Computed values

TlTaTi2 (space group P4/mmm) was studied in r²SCAN, where its bulk modulus equals 119 GPa.
ordered Zr0.5Ti0.5Se2 (space group P2/m) was studied in r2SCAN+D4, where its formation energy equals -1.42 eV per atom.
Within HSEsol, Ag32Zr8Se31S (space group Cm) is found to have a net magnetic moment of 0.00 μB per atom.
Within r2SCAN, against HSE06's band edges, Yb on In's site in In2S3 (space group I41/amd) is found to have a defect's donor level, below the conduction-band bottom of 1.57 eV, a defect's acceptor level, above the valence-band top of 1.77 eV and a defect's deepest level, from the nearer band edge of 0.30 eV.
Within r2SCAN+U+rVV10, Mn7Sb10O18I8 (space group P-1) is found to have a bulk modulus of 25 GPa.
Within r²SCAN, ZrSc4N5(1 1 0) surface (space group I4/mmm) is found to have a surface energy of 1.44 J/m².
Within r²SCAN, Al3Co6Fe(0 1 0) surface (space group P21/m) is found to have a work function of 4.81 eV.
HgEu2Li (space group P4/mmm) was studied in r2SCAN+rVV10, where its net magnetic moment equals 0.00 μB per atom.
The (103) surface of Ba11Sr4LaO16 (space group I4/mmm) was studied in r²SCAN, where its surface energy equals 0.51 J/m².
ordered Hf0.5Zr0.5Ge2 (space group Amm2) was studied in GGA-PBEsol, where its volume equals 17.6 Å³ per atom.
LiLaC2O6 (space group C2/c) was studied in r²SCAN, where its density equals 3.90 g/cm³, its energy above competing phases equals -19 meV/atom and its cohesive energy equals 6.10 eV/atom.
Fe9Ti2Er (space group R-3m) was studied in r²SCAN, where its shear modulus equals 86 GPa and its Young's modulus equals 216 GPa.
Within DD-r2SCANH with spin-orbit coupling, thorium titanate (space group C2/c) is found to have a theoretical band gap of 5.38 eV.
Within optB86b-vdW, chalcopyrite magnesium germanium phosphide (anion: P) is found to have an energy of hydrolysis to PH3 of -1.88 eV per H₂O.
Within HSE06, Mg2GaPN4 (space group Pmn21) is found to have a volume of 10.9 Å³ per atom.
Within vdW-DF3-opt2, Sn3TeSe2 (space group P-3m1) is found to have a formation energy of -0.40 eV per atom.
Sc5MgN6(1 0 -1) surface (space group C2/m) was studied in r²SCAN, where its surface energy equals 1.31 J/m².
Within r²SCAN, the (2-11) surface of MoIn3Al8Sb12 (space group P1) is found to have a surface energy of 0.65 J/m².
Within r²SCAN, Y8Sc23VO48 (space group P2) is found to have a volume of 12.6 Å³ per atom.
Within r2SCAN+rVV10, Ho3CBi(1 1 0) surface (space group Pm-3m) is found to have a work function of 3.02 eV.
Within r²SCAN, TiWNi6 (space group P-6m2) is found to have an elongation of the equilibrium shape of 1, a flatness of the equilibrium shape of 1, a share of the equilibrium shape on its main form of face of 35 %, a mean surface energy of the equilibrium shape of 2.58 J/m², a formation energy of a 5 nm particle of -0.010 eV per atom and a sphericity of the equilibrium shape of 0.95.
Si2CN4 (space group Aea2) was studied in the study of doping limits (r2SCAN, against HSE06's band edges), where its n-type doping limit below the conduction-band bottom equals 0.85 eV.
Sc4Te2Se3(3 1 -2) surface (space group C2/m) was studied in r²SCAN, where its work function equals 3.77 eV.
Within r²SCAN, Ni6Sc2Si (space group C2/m) (elements: metals) is found to have an energy of the cheapest swap of two unlike atoms of 0.28 eV.
Within r²SCAN, rock-salt lanthanum bismuthide (ISPIN = 1) is found to have a theoretical band gap of 0.00 eV. Experimentally, LaBi (NaCl type, Fm-3m) has a band gap of 0 eV (a metal, no gap).
Ga18Ca18TeSe17S27 (space group P3m1) was studied in vdW-DF-cx, where its density equals 3.67 g/cm³ and its energy above competing phases equals 33 meV/atom.
Within r²SCAN, W2Nb3Ta8(0 1 1) surface (space group P-1) is found to have a surface energy of 2.77 J/m².
Within HSE06, Ba7HfN6 (space group Pbcn) is found to have a theoretical least direct gap of 2.14 eV.
Within r²SCAN, Ce2WC2 (space group P42/mnm) (remark: the magnetic order is undecided) is found to have a net magnetic moment of 0.00 μB per atom.
Ni40B16S (space group P1) (ISPIN = 1) was studied in r²SCAN, where its density equals 8.14 g/cm³, its cohesive energy equals 5.30 eV/atom and its states at Fermi level equals 0.434 per eV per atom.
Sc2Se (space group Pnma) was studied in r²SCAN, where its volume equals 20.5 Å³ per atom.
PdYGe (space group Imm2) was studied in r²SCAN, where its density equals 7.63 g/cm³, its energy above competing phases equals -51 meV/atom, its cohesive energy equals 5.08 eV/atom and its states at Fermi level equals 0.36 per eV per atom.